Computed values

Compound  Symmetry  System  Method  Average volume per atom [Å³ per atom]
Ag$_{3}$Te$_{4}$V  P-43m  (110) plane strained biaxially by +2%  r2SCAN meta-GGA  33.6
ordered Hg$_{0.2}$Zn$_{0.8}$Te  R3m  under 1 GPa  DFT-LDA  28.7
ordered Sn$_{0.2}$Ge$_{0.1}$Si$_{0.7}$  R3m  -  SevenNet-0 (machine-learned potential)  23.1
C$_{3}$Si$_{2}$Ti  P3m1  under 15 GPa  MS0  10.6